Crystal, Symmetry, Case, Functional, Remark, Result
the gas-phase dissociation TaO(OMe)3⁻ → TaO(OMe)2 + OCH3⁻, -, -, ωB97M-V//ωB97X-D3(BJ), not checked against measurements; the ion is at best metastable, dissociation energy (T = 0 K) 3.21 eV
gaseous PtCl2(CO)⁺, -, "doublet, cation of: carbonyldichloroplatinum", ωB97X-D3(BJ), -, energy of zero-point vibrations 0.303 eV; lowest harmonic vibrational frequency 77 cm-1; highest harmonic frequency 2342 cm-1
the gas-phase dissociative ionization e⁻ + ZrH3Cl → ZrH3 + Cl⁺ + 2 e⁻, -, -, PBE0-D3(BJ)//ωB97X-D3(BJ), not checked against measurements, thermochemical reaction threshold ΔE(0 K) 18.20 eV
Ga2O3 in the amorphous phase, -, metal with a share of the trapped electrons at an O vacancy holding one H (charge -1; with two electrons trapped on metals), LAK ΔSCF on r2SCAN geometries, "not checked against measurements; a learned potential made the glass; without the cell's charged background, about 0.2 eV higher per unit of positive charge; some sites include a lasting rearrangement of the glass; most sites are probably less stable than at charge +1", Ga 2p binding energy minus its mean value in the defect-free film (averaged over 22 Ga sites) -0.42 eV; lower end of the range of Ga 2p binding-energy shifts ΔEb at 22 Ga sites (zero at the Ga mean of the film without defects) -1.35 eV; ΔBE(Ga 2p) relative to the Ga mean in the defect-free film (max of 22 Ga sites) -0.02 eV
4H-silicon carbide, No. 186, "Be replacing Si, polytype 4H, h site of the Si sublattice, defect charge -2", HSE06, -, on-site force constant of Be along the softest direction 10.6 eV/Å²; Be self-force constant in the principal direction of intermediate stiffness 11.2 eV/Å²; on-site spring constant k_max of beryllium in the direction of greatest stiffness 11.2 eV/Å²
cubic tantalum monocarbide, -, -, r2SCAN+SOC + Boltzmann transport, the same calculation in r2SCAN missed its lab check; the phonons aren't converged; the mean free path is too short for Boltzmann transport to be reliable, ρph(295 K) 22.2 μΩ-cm; ρph(373 K) 28.6 μΩ-cm; ρph(673 K) 51.1 μΩ-cm
Hf/N-terminated HfN(100) with adsorbed CH3CH2CH3, -, -, optB88-vdW//rev-vdW-DF2, the same calculation in rev-vdW-DF2 missed its lab check; the program warned about an electronic state, adsorption energy (negative values indicate binding) -0.48 eV; formation energy ΔEf with respect to gaseous CH4 and H2 0.85 eV
the first intermediate in the aqueous cleavage of the Si-O bond of Si(OSiH3)2(OH)-OSiH3 (a cluster model of SiO2) by HF with H3PO4, -, "3 further explicit waters, etchant at 1 mol/L, its parts already together, associative path; at this point: adduct", ωB97M-V/SMD//B3LYP-D4, -, WBI of the Si–O bond to the leaving group 0.52; IAO atomic charge at the Si centre 1.89 e; leaving O atom charge (IAO) -0.99 e; Si-F Wiberg bond order (new bond) 0.47
wurtzite GaN doped with 16.7% Sc on the cation sites, -, "ε = +2% (biaxial), (0001) film, Ga40Sc8N48 SQS supercell, collective wurtzite-to-wurtzite inversion via the layered-hexagonal geometry", LDA, the same calculation in r2SCAN+rVV10 missed its lab check; real films switch at far lower fields, "Ec,int from the path's maximum slope, forward direction 27.7 MV/cm; intrinsic coercive field for backward switching, from the steepest slope of the energy path 27.9 MV/cm"
Rh in place of one Ni atom 2.1 Å below the Al/Ni-terminated NiAl(110) surface, -, -, rev-vdW-DF2, this method missed its lab check on pure metals, "substitution energy ΔE_sub (Rh source: solid Rh, Ni sink: bulk ferromagnetic Ni) -0.61 eV; solute segregation energy (zero at the corresponding site 4.2 Å deep, negative where this site is more stable) 0.00 eV"
bare W(110), -, "reaction Hthd → C11H19O2* + H* (in which further bonds part too; Hthd = 2,2,6,6-tetramethyl-3,5-heptanedione (enol)), 1.48 nm² cell, gas at 10 Pa", transition-state theory on optB88-vdW//r2SCAN+rVV10, r2SCAN+rVV10 missed its lab check on sticking probabilities; other bonds change too, "lg(k_rev/s⁻¹), T = 250 °C 3.0"
amorphous phase of In-Ga-Zn-O with 1:1:2 cation stoichiometry, -, "In atom (bonded to 5 O at 2.05 to 2.18 Å), melt-quench model no. 2, without defects", HSE06 on r2SCAN geometries, "such values missed their lab check, which had only other elements; a learned potential made the glass", ¹¹⁵In quadrupolar coupling constant C_Q 347 MHz
gas-phase dissociative ionization e⁻ + TaCl4(NEt2) → TaCl4 + NEt2⁺ (rearranged) + 2 e⁻, -, -, ωB97M-V//ωB97X-D3(BJ), not checked against measurements, thermochemical reaction threshold ΔE(0 K) 8.30 eV
Al_Ta in a-Ta50Si20N30, -, "sample mean, one value per site", PBEsol on r2SCAN geometries, not checked against measurements; a learned potential made the glass, "ΔE_sub, reference: bulk Al, bulk Ta 0.87 eV"
zirconium diphosphide, No. 62, "geometry optimized at the r²SCAN level, axis convention b < a < c", r2SCAN + Boltzmann transport with a constant relaxation time, this method missed its lab check on Hall coefficients for a constant mean free path; the mean Hall coefficient's sign depends on the scattering that is assumed; so anisotropic that a polycrystal's value can lie far from the mean, "ordinary low-field Hall coefficient RH for B ∥ a at 295 K (negative for electrons) 25.3 ×10⁻¹⁰ m³/C; ordinary RH at 295 K (H ∥ b, low-field limit, negative if electron-like) -26.8 ×10⁻¹⁰ m³/C; ordinary weak-field Hall coefficient at 295 K with the field along the c axis (negative for electron-like carriers) 5.27 ×10⁻¹⁰ m³/C; ordinary Hall coefficient R0 in the weak-field limit at 295 K, averaged over directions (negative for electron-like carriers) 1.24 ×10⁻¹⁰ m³/C"
the aqueous cleavage of the Ge-O bond of GeCl3-OGeH3 (a cluster model of GeO2) by acid hydrolysis with H3O⁺, -, "3 further explicit waters, etchant at 1 mol/L, associative path", PBE0-D3(BJ)/SMD//B3LYP-D4, this method missed its lab check, "relative Gibbs energy of the pre-reactive complex (25 °C, separated reactants as zero) 35.2 kJ/mol; ΔG‡(TS1) vs. separated reactants (Ge–O formation, 25 °C) 62.7 kJ/mol; G(first intermediate, adduct) − G(separated reactants) at 25 °C 62.5 kJ/mol; Gibbs energy ΔG of the 2nd intermediate (addition complex) relative to the infinitely separated reactants at 25 °C 68.8 kJ/mol; ΔG(INT3, adduct) vs. separated reactants at 25 °C 52.4 kJ/mol; Gibbs free energy of the fourth transition state (Ge-O bond cleavage) relative to the separated reactants at 25 °C 65.7 kJ/mol"